Calculated properties

With r2SCAN+rVV10, we obtain for a neutral S atom on Si's site in Si(001)-(2×1)-H surface (surface cell area 2.36 nm²) (remark: includes a rearrangement of the surface) an avg. S-host bond length (top atomic layer) of 2.32 Å and a mean length of the S atom's bonds to the host (in the third atomic layer (under a dimer row)) of 2.28 Å.
With r2SCAN+rVV10, we obtain for a neutral S atom on N's site in H-covered GaN(0001) with a 2×2 N-adatom reconstruction (surface cell area 1.05 nm²) (remark: the polar slab has an unscreened field) a mean length of the S atom's bonds to the host (in the fourth atomic layer) of 2.27 Å and an average S–host bond length for S in the sixth atomic layer of 2.25 Å.
Calculations on a neutral S atom on C's site in H-terminated 4H-SiC(000-1) (0.98 nm² surface cell) with r2SCAN+rVV10 yield a mean length of the S atom's bonds to the host (in the fifth atomic layer) of 2.25 Å.